First-principles data

| formula | symmetry | system | method | remark | result |
|---|---|---|---|---|---|
| Q³ α-cristobalite SiO₂(101) surface (4.9 SiOH nm⁻²) | - | band of the Si-O stretch of OH bonded to Si (one mode per cell) at the reacting site after the step O-H* + Hf(OEt)4 → O-Hf(OEt)3* + EtOH, in-plane cell area of 1.6 nm² | PBEsol | not checked against measurements; the product may have lower forms; rough, from few k-points | infrared intensity (per cell, summed over both in-plane directions) 100 km/mol |
| wurtzite CdS | P63mc | interstitial Pt | r2SCAN+rVV10 | the spin is unsure; a lower state may be missing | unpaired electrons (charge +2) 0.0; unpaired electrons (charge +1) 1; unpaired electrons (charge 0) 0.0; local moment on the Pt atom (charge +1, in its PAW sphere) 0.42 μB |
| oxidative reaction of the HO₂⁻ ion with the Ge–Ge linkage of Ge(OH)₂F–GeH₃ (a molecular model of germanium) in aqueous medium | - | microsolvated by 3 additional H2O, c(etchant) = 1 mol/L, oxidation in multiple steps | LC-ωPBE-D3(BJ)/SMD//B3LYP-D4 | this method missed its lab check | Gibbs energy of the reactant complex relative to the separated reactants (25 °C) 6.6 kJ/mol; Gibbs energy of the first transition state relative to the separated reactants (Ge-O forms, 25 °C) 14.3 kJ/mol; Gibbs energy of the intermediate relative to the separated reactants (adduct, 25 °C) -16.6 kJ/mol; Gibbs energy of the second transition state relative to the separated reactants (Ge-O forms, Ge-Ge breaks and O-O breaks, 25 °C) 87.3 kJ/mol; Gibbs energy of the product complex relative to the separated reactants (25 °C) -396.3 kJ/mol |
| 4H-silicon carbide | - | F-on-C substitution complexed with a Mg-on-Si substitution, 4H polytype, charge 0, spin 1/2, on the hexagonal site of C and the quasi-cubic site of Si, about C1 symmetry, nucleus: Mg with 1 F at 2.06 Å and 3 C at 2.06 to 2.07 Å, part of the defect, 3.26 Å from the atom with the most spin | r2SCAN on HSE06 geometries | this charge is never the stable one | quadrupole coupling eQVzz/h of ²⁵Mg 22.3 MHz; net spin on the atom (in its Voronoi cell) 0.026 electrons |
| single Pb atom on freestanding pristine monolayer 1T-PtS₂ | - | initial adsorption site, periodic layer of 48 atoms per supercell | r2SCAN+rVV10 | the spin state depends on the k-mesh | highest filled level relative to the vacuum (on the atom's side) -4.74 eV; lowest empty level relative to the vacuum (on the atom's side) -4.18 eV |
| free-standing (001) slab of polar orthorhombic (Pca21) Hf₀.₅Zr₀.₅O₂ with 6 cation layers | - | polar axis along c, alternating Hf/Zr layers, uptake of 2 H₂O per 26 Å² on each face, face polarity labels taken from the as-cut slab | r2SCAN+rVV10 | not checked against measurements; the film left that phase as it relaxed, and what it became depends on the search | excess stress per face along the cell's 5.04 Å edge (positive if tensile) -6.34 N/m; excess stress per face perpendicular to the cell's 5.04 Å edge (positive if tensile) -7.22 N/m; magnitude of the shear excess stress per face along the cell's 5.04 Å edge 0.10 N/m |
| interstitial H near the a-Y₂O₃/a-SiO₂ interface | - | on the a-SiO₂ side, 3.9 Å from interface 1, bonds: 1 O at charge +1, 1 Si at charge -1, Fermi level at the valence band maximum of a-Y₂O₃, chemical potential from H₂ molecules | HSE06 | one site in one model; not checked against measurements | formation energy (charge +1) -1.55 eV; formation energy (charge 0) 2.28 eV |
| stibnite Sb2S3 | Pnma | interstitial H | r2SCAN+rVV10 | - | distance from the H atom to its nearest neighbour, S (charge +1) 1.36 Å; distance from the H atom to its nearest neighbour, Sb (charge -1) 1.77 Å |
| the reaction Ru(dmbd)(CO)3* → Ru(dmbd)(CO)2* + CO* on Ru(10-15) precovered with 11.8 H per nm² | - | 1.69 nm² cell, dmbd: 2,3-dimethylbutadiene | optB88-vdW//rev-vdW-DF2 | the same calculation in rev-vdW-DF2 missed its lab check on clean surfaces' barriers | energy of the transition state relative to the gas-phase reactant -2.31 eV |
| OH-terminated m-HfO₂(001) (7.6 bridging OH nm⁻²) | - | O atom (bonded to C, and to Hf of the surface; accepting an H bond from O) of intact adsorbed hexafluoroacetylacetone (enol), adsorption density 0.95 nm⁻² | r2SCAN ΔSCF on r2SCAN+rVV10 geometries | its lab check passed, but had no case like this; at best metastable, as a reacted form is lower | core-level O 1s binding energy (from the vacuum level of the adsorbate-free surface, calibrated to one measured line) 536.53 eV; core-level O 1s binding-energy shift (relative to the substrate's own line) 1.23 eV; initial-state part of the O 1s shift (relative to the substrate's own line) 0.40 eV; final-state (screening) part of the O 1s shift (relative to the substrate's own line) 0.83 eV |
| (001)-oriented polar orthorhombic ZrO₂ (space group Pca2_1) between short-circuited (110)-oriented molybdenum electrodes | - | 8-cation-plane slab, bcc Mo in-plane strained to the film, sharp interfaces, single domain, polarization measured from the cubic fluorite phase, top interface carrying 1/2 fewer O and 1/2 extra F per outermost cation, P toward the top interface | LDA on r2SCAN+rVV10 geometries | not checked against measurements | out-of-plane electric field in the film (negative if it opposes the polarization) 0.8 MV/cm |
| amorphous AlOF | - | ligand transfer F* + SiCl(CH3)3 → Cl* + SiF(CH3)3, which hands Cl to a top Al atom (originally bonded to 4 F and 2 O), 1.39 nm² cell | transition-state theory on rev-vdW-DF2//r2SCAN+rVV10 | r2SCAN+rVV10 missed its lab check on barriers; one site of one small amorphous model; the starting site has a lower form | log10 of the rate constant of crossing the barrier in s⁻¹ (from the adsorbed state, 150 °C) 0.3; log10 of the rate constant of crossing the barrier in s⁻¹ (from the adsorbed state, 250 °C) 2.6; log10 of the rate constant of crossing the barrier in s⁻¹ (from the adsorbed state, 350 °C) 4.2 |
| dissociation of adsorbed SiH₃Cl into SiH₂Cl* and H* on Si-terminated CoSi₂(111) bearing 1.3 ⁱPr-amd per nm² | - | 1.49 nm² cell, iPr-amd: N,N'-diisopropylacetamidinate | RPBE//rev-vdW-DF2 | not checked against measurements | reaction energy (each species adsorbed separately) -0.32 eV |
| Ti_Si near the interface of HfO₂/SiO₂ on Si₀.₇₅Ge₀.₂₅(001) strained to Si | - | interface 1 (upper (001) face of Si₀.₇₅Ge₀.₂₅ under SiO₂), 3.2 Å into Si₀.₇₅Ge₀.₂₅ | r2SCAN | one site in one model | transition level above valence band of Si0.75Ge0.25 (0/-1) 0.41 eV |
| hydroxylated m-ZrO₂(-111) surface bearing 2.3 terminal and 2.3 bridging OH plus 2.3 H₂O per nm² | - | reaction O-H* + Ti(OiPr)4 → O-Ti(OiPr)3* + iPrOH (first ligand exchange), A = 1.33 nm² per surface cell | rev-vdW-DF2//r2SCAN+rVV10 | r2SCAN+rVV10 missed its lab check on barriers; the path ends above the lowest product, and the step's own rise may be far lower | overall barrier (largest rise from any state to a later one, desorption included) 1.29 eV |
| acetylacetone (enol) adsorbed on hydroxylated MgO(111), with 13.1 bridging OH per nm² | - | molecular adsorption, coverage 1.09 nm⁻² | HSE06-D3//r2SCAN+rVV10 | not checked against measurements; at best metastable, as a reacted form is lower in r2SCAN+rVV10 | adsorption energy (negative if bound) -0.71 eV |